free-standing TiO2 in the rutile structure (P42/mnm, (110) slab, thickness = 6 cation layers), bare 2×1 supercell of 38 Å² with 1 Y substituting for Ti and 1 interstitial H, dopants at mid-film
functional: r²SCAN+rVV10
remark: not checked against measurements
solution energy (taking up bixbyite Y2O3 and H2O and giving off rutile TiO2): 0.763 eV per Y
size of the change in the vacuum-level discontinuity caused by doping: 0.44 eV

an O vacancy with added 2 H near the interface of monoclinic HfO2(001) on amorphous SiO2, 5.9 Å into the monoclinic HfO2 from interface 1
functional: DFT-HSE06
remark: one site in one model; the passivant doesn't stay bonded at the defect; not checked against measurements
binding energy (positive if bound) relative to 2 free H atoms (Fermi level at the VBM of monoclinic HfO2): 9.52 eV

AlN (aluminum nitride), Ni-for-Al substitution, q = -1, spin state 2S = 2
functional: PBEsol (partly with r²SCAN force constants) + T-matrix
remark: not checked against measurements; the defect's scattering is probably a little low; a charged defect's resonance can depend on the cell's size; leaves out scattering by the defect's spin or reorientation; from a small supercell, whose images affect the defect strongly; sensitive to a small gap between the defect's levels
ν_res, lowest resonant scattering frequency of phonons, sharp or broad, from phase shifts: 3.6 THz

Zn at the Σ11 (332)[1-10] symmetric tilt grain boundary in fcc Cu, one solute atom per 1.20 nm²
functional: DFT-r2SCAN
remark: not checked against measurements
E(solute at its as-cleaved free-surface site) − E(solute on a substitutional site in bulk Cu): -0.25 eV

rutile titania in P42/mnm, Mg–Al complex (Mg(Ti)–Al(Ti)), charge 0, spin 1/2, about C1 symmetry, nucleus: O with 1 Ti at 1.80 Å, 1 Al at 1.85 Å and 1 Mg at 2.04 Å, 2.5 Å from the atom with the most spin
functional: r²SCAN on HSE06 geometries
remark: a lower, rearranged state exists
nuclear quadrupole coupling constant of ¹⁷O: 1.56 MHz
Voronoi atomic spin population ρ: 0.045 electrons

hydroxylated bixbyite In2O3(111) surface with 3.4 bridging OH groups per nm², O atom (in CH3O; bonded to C, and to 2 In of the surface) of the adsorbed product of the step OH* + MeOH → OMe* + H2O, surface coverage 0.56 nm⁻²
functional: HSE06 ΔSCF on r²SCAN+rVV10 geometries
remark: the product may have lower forms
O 1s binding energy (referenced to the vacuum level of the adsorbate-free surface, calibrated to one measured line): 535.04 eV
O 1s core-level shift with respect to the substrate line: 1.21 eV

the reaction Mo((CH3)3CN)2(N(CH3)2)2* → Mo((CH3)3CN)(N(CH3)2)2* + (CH3)3CN* on Mo(110) precovered with 14.3 Al per nm², 1.75 nm² cell
functional: harmonic transition-state theory on RPBE//rev-vdW-DF2
remark: the saddle has no imaginary mode on a rigid slab; may be too fast, as any rise to the separated fragments isn't counted; the reactant is unbound in this method, so this means little
decadic logarithm of the forward rate coefficient in s⁻¹ at 200 °C: 4.7
decadic logarithm of the forward rate coefficient in s⁻¹ at 300 °C: 6.0
decadic logarithm of the forward rate coefficient in s⁻¹ at 400 °C: 6.9

p(2×2) asymmetric-dimer reconstruction of clean Ge(100), surface Ge atom (bonded to 4 Ge, and to Al of the adsorbate; 1.9 Å below the adsorbate-free surface's top heavy atom) beside the adsorbed product of the step AlMe2* → AlMe* + Me* (earlier: AlMe3 monomer dissociates at its bond to Me), surface coverage 0.78 nm⁻²
functional: r²SCAN ΔSCF on r²SCAN+rVV10 geometries
remark: its lab check passed, but had no case like this; a 3p hole stands in for the 3d one; the product may have lower forms
Ge 3d5/2 binding energy (referenced to the vacuum level of the adsorbate-free surface, calibrated to one measured line): 33.52 eV
Ge 3d5/2 core-level shift with respect to the substrate line: -0.28 eV
Ge 3d5/2 CLS in the initial-state approximation, relative to the substrate peak: -0.25 eV
final-state contribution to the Ge 3d5/2 core-level shift relative to the substrate peak: -0.03 eV